Calculations on Mo3Al (Pm-3n) (Cr3Si-type structure, in tension along [100], other stresses relaxed) with r2SCAN yield a length of the most stretched Mo–Mo bond at 12.5% tensile strain of 2.782 Å, a length of the most stretched Mo–Mo bond at 15% tensile strain of 2.844 Å and a length of the most stretched Mo–Mo bond at 17.5% tensile strain of 2.906 Å.